First-principles data

In experiments on BaB2O4 (β, R3c), the density is 3.849 g/cm³. DFT (r2SCAN) predicts that alpha-BBO (barium metaborate) has a volumetric mass density of 3.72 g/cm³ and a crystal binding energy relative to isolated atoms of 6.58 eV per atom.
DFT (r2SCAN) predicts that FeTiN2 (P4/nmm) has a volumetric mass density of 5.78 g/cm³, an energy above the convex hull of competing phases of 75 meV per atom, a crystal binding energy relative to isolated atoms of 5.72 eV per atom and a density of states at the Fermi level of 0.25 per eV per atom.
DFT (r2SCAN) predicts that Cu2Hg2Be3SiTe8 (C2) has a volumetric mass density of 6.20 g/cm³, an energy above the convex hull of competing phases of 66 meV per atom and a crystal binding energy relative to isolated atoms of 2.89 eV per atom.
r2SCAN+rVV10 gives NaHS4 (P-1) a volumetric mass density of 2.03 g/cm³ and a crystal binding energy relative to isolated atoms of 2.99 eV per atom.
r2SCAN+rVV10 predicts that TlGeVO5 (P31) has a volumetric mass density of 5.06 g/cm³, an energy above the convex hull of competing phases of 99 meV per atom and a crystal binding energy relative to isolated atoms of 5.14 eV per atom.
r2SCAN+rVV10 gives Cs6C32Te9 (Imm2) a volumetric mass density of 3.90 g/cm³, a crystal binding energy relative to isolated atoms of 6.08 eV per atom and a density of states at the Fermi level of 0.104 per eV per atom.
DFT (PBEsol) predicts that Cu6Ga2Al (P-62m) has a volumetric mass density of 8.14 g/cm³ and a density of states at the Fermi level of 0.25 per eV per atom.
DFT (r2SCAN) predicts that Ti2RuIr (P4/mmm) has a volumetric mass density of 11.04 g/cm³, an energy above the convex hull of competing phases of 31 meV per atom, a crystal binding energy relative to isolated atoms of 6.57 eV per atom and a density of states at the Fermi level of 0.67 per eV per atom.
When BeSe (F-43m) is measured, the cohesive energy is 725 kJ/mol (heats of formation). When BeSe (sphalerite, F-43m) is measured, the density is 4.315 g/cm³. DFT (r2SCAN) predicts that BeSe (R3m) has a volumetric mass density of 4.24 g/cm³, an energy above the convex hull of competing phases of 6 meV per atom and a crystal binding energy relative to isolated atoms of 4.10 eV per atom.
DFT (PBEsol) predicts that La12Ru36Si23C (P-6m2) has a volumetric mass density of 8.50 g/cm³, an energy above the convex hull of competing phases of 104 meV per atom and a density of states at the Fermi level of 0.81 per eV per atom.
In experiments on MnGa2S4 (α, C2/c), the density is 3.6 g/cm³ (X-ray density). DFT (r2SCAN) predicts that defect chalcopyrite manganese gallium sulfide has a volumetric mass density of 3.50 g/cm³, an energy above the convex hull of competing phases of -17 meV per atom and a crystal binding energy relative to isolated atoms of 3.88 eV per atom.
DFT (r2SCAN) predicts that Ag3NbSe4 (P-42m) (no spin) has a volumetric mass density of 5.63 g/cm³ and a crystal binding energy relative to isolated atoms of 3.60 eV per atom.
r2SCAN+U gives Zn11Fe6Ti6O32 (C2/m) a volumetric mass density of 5.13 g/cm³ and an energy above the convex hull of competing phases of 14 meV per atom.
DFT (r2SCAN) gives Y2AgGaO5 (P31m) a volumetric mass density of 5.68 g/cm³, an energy above the convex hull of competing phases of 27 meV per atom and a crystal binding energy relative to isolated atoms of 5.89 eV per atom.
DFT (r2SCAN) gives AgGaSi3H2Br3 (C2/m) a volumetric mass density of 3.78 g/cm³, an energy above the convex hull of competing phases of 50 meV per atom and a crystal binding energy relative to isolated atoms of 3.17 eV per atom.
DFT (r2SCAN) predicts that Ti2Pt3AuAl14 (I4mm) has a volumetric mass density of 6.26 g/cm³, an energy above the convex hull of competing phases of 21 meV per atom, a crystal binding energy relative to isolated atoms of 4.67 eV per atom and a density of states at the Fermi level of 0.34 per eV per atom.
DFT (r2SCAN) predicts that Co3NiSi8 (I4/mmm) has a volumetric mass density of 5.07 g/cm³, an energy above the convex hull of competing phases of -11 meV per atom, a crystal binding energy relative to isolated atoms of 5.10 eV per atom and a density of states at the Fermi level of 0.25 per eV per atom.
Measurements on GeSe (Pnma) find a cohesive energy of 3.33 eV per atom (heats of formation). Measurements on GeSe (orthorhombic, Pnma) find a density of 5.6 g/cm³ (298 K). r2SCAN+rVV10 predicts that rhombohedral germanium(II) selenide (R3m) (without spin polarization) has a volumetric mass density of 5.49 g/cm³ and a crystal binding energy relative to isolated atoms of 3.57 eV per atom.
r2SCAN+D4 predicts that Ra5Hg3Sb (P21/c) has a volumetric mass density of 7.77 g/cm³, an energy above the convex hull of competing phases of 60 meV per atom and a density of states at the Fermi level of 0.81 per eV per atom.
DFT (r2SCAN) gives ThAu2Si2 (I4/mmm) a volumetric mass density of 11.83 g/cm³, an energy above the convex hull of competing phases of 2 meV per atom, a crystal binding energy relative to isolated atoms of 5.00 eV per atom and a density of states at the Fermi level of 0.30 per eV per atom.
DFT (r2SCAN) predicts that AuScO2 (R-3m) has a volumetric mass density of 8.24 g/cm³ and a crystal binding energy relative to isolated atoms of 5.71 eV per atom.
DFT (r2SCAN) gives thallium lead trichloride (TlPbCl3) (Pnma) a volumetric mass density of 5.37 g/cm³, an energy above the convex hull of competing phases of 20 meV per atom and a crystal binding energy relative to isolated atoms of 3.07 eV per atom.
DFT (r2SCAN) predicts that ZnPt2Ru3O12 (P-421m) has a volumetric mass density of 8.23 g/cm³, an energy above the convex hull of competing phases of 13 meV per atom, a crystal binding energy relative to isolated atoms of 4.66 eV per atom and a density of states at the Fermi level of 0.16 per eV per atom.
DFT (r2SCAN) predicts that ThZnAsN (R-3m) has a volumetric mass density of 8.37 g/cm³, an energy above the convex hull of competing phases of -153 meV per atom and a crystal binding energy relative to isolated atoms of 5.08 eV per atom.